DFT results

| crystal | symmetry | functional | lowest Γ-point phonon frequency excluding acoustic modes (imaginary reported as negative) [1/cm] |
|---|---|---|---|
| tantalum tungsten niobium carbide (Ta2WNb2C5) | P3m1, #156 | PET-OMat-S (machine-learned potential) | 61.12 |